Calculated properties

Task: estimate the HISS result for an O vacancy with added N near the interface of amorphous Al2O3 on amorphous InGaZn4O7 (6.4 Å into the amorphous InGaZn4O7 from interface 1) (remark: one site in one model; shallow levels aren't counted; the passivant doesn't stay bonded at the defect; a nearby site is lower; a lower state of another sort isn't counted; includes a wider rearrangement of the stack; a more oxidized form may be more stable).
Answer: energetically favored charge state with the Fermi level at the top of the valence band of amorphous InGaZn$_{4}$O$_{7}$ 5 e